Calculated properties

At the rSCAN level, CoNiGe2 [Pmn21, orthorhombic] shows a theoretical energy band gap of 0.00 eV.
According to r²SCAN+D4, MgZnO2 [P3m1] (-2% biaxial strain in the (10-10) plane) has a theoretical energy band gap of 3.10 eV. As measured, Mg0.5Zn0.5O (alloy) has a band gap of 4.5 eV (film).
At the DFT (PBE) level, a two-dimensional crystal of Ta4SeO shows a theoretical energy band gap of 0.00 eV.
According to DFT (PBEsol), YScAlN3 [Imm2, orthorhombic] (under biaxial strain of -3% in the (010) plane, other dimensions fixed) has a theoretical energy band gap of 0.30 eV.
At the DFT (PBE) level, tetragonal PTO [P4mm, tetragonal] (biaxially strained by -2.4% in the (100) plane) shows a theoretical energy band gap of 1.87 eV.
At the SCAN level, ordered GeTe0.25S0.75Se [P3m1, trigonal] (constrained to the Pt4TeS3Se4 lattice) shows a theoretical energy band gap of 0.00 eV.
At the WC level, a sheet of SnSSe shows a theoretical energy band gap of 0.84 eV.
According to WC, W2Mo2Se7Te [P3m1] (-1.5% biaxial strain in the (0001) plane) has a theoretical energy band gap of 0.62 eV.
According to HSE06@PBE, InGa6YN8 [P-42m] has a theoretical energy band gap of 2.20 eV.
According to HSE06 hybrid DFT, a sheet of HfS2 has a theoretical energy band gap of 1.71 eV.
According to HSE06@PBE, ordered In0.75Ga0.25Se [P3m1, trigonal] (biaxially strained by +1% in the (0001) plane) has a theoretical energy band gap of 0.73 eV.
At the AM05 level, GeSiN2O [Cc, monoclinic] (at 2 gigapascals) shows a theoretical energy band gap of 3.70 eV.
According to r2SCAN meta-GGA, ordered W0.625Mo0.375 [P2, monoclinic] has a theoretical energy band gap of 0.00 eV.
At the PBEsol+U level, GaTiTaO6 [P42nm, tetragonal] shows a theoretical energy band gap of 1.92 eV.
According to GLLB-SC, InAlN2 [P3m1] (+4.5% biaxial strain in the (0001) plane) has a theoretical energy band gap of 1.76 eV. As measured, Al0.5In0.5N (alloy, wurtzite, P63mc) has an optical gap of 2.56 eV (film, sputtered on sapphire, degenerate n-type 10^20-10^21 cm-3, Burstein-Moss shifted).
According to r2SCAN meta-GGA, InVC2 [P63mc, hexagonal] has a theoretical energy band gap of 0.67 eV.